Calculated properties

| formula | system | method | remark | harmonic wavenumber [cm-1] |
|---|---|---|---|---|
| α-cristobalite SiO2(101) with 4.9 single silanols per nm² | band of the antisymmetric Ru-C stretch of CH bonded to two C and Ru (one mode per cell) at the reacting site before the step O-Ru(EtCp)* + N2H4 → O-Ru(NHNH2)* + EtCpH (earlier: Ru(EtCp)(dmpd) binds at O-H and loses dmpd as Hdmpd; dmpd = 2,4-dimethylpentadienyl), 1.6 nm² cell | r2SCAN+rVV10 | such values missed their lab check in r2SCAN+rVV10; less sure, as it couples to atoms that were held | 502 |